Simulation summary

| Crystal | Space group | System | Functional | Result |
|---|---|---|---|---|
| Cd0.255Zn0.745S | F-43m, #216 | statistically disordered mixed crystal | r2SCAN meta-GGA | mean separation between nearest-neighbor zinc and sulfur atoms 2.35 angstrom; mean separation between nearest-neighbor cadmium and sulfur atoms 2.52 angstrom |
| Ru0.5Ta1.5O5 | C2/c, #15 | statistically disordered mixed crystal | r2SCAN meta-GGA | mean separation between nearest-neighbor tantalum and oxygen atoms 2.00 angstrom; mean separation between nearest-neighbor ruthenium and oxygen atoms 1.95 angstrom |
| GdAl0.625Ti0.375O3 | Pnma, #62 | statistically disordered mixed crystal | r2SCAN+U | mean separation between nearest-neighbor titanium and oxygen atoms 2.03 angstrom; mean separation between nearest-neighbor aluminum and oxygen atoms 1.93 angstrom |
| Rh0.267Ru0.733Al | Pm-3m, #221 | statistically disordered mixed crystal | r2SCAN meta-GGA | mean separation between nearest-neighbor ruthenium and aluminum atoms 2.58 angstrom; mean separation between nearest-neighbor rhodium and aluminum atoms 2.59 angstrom |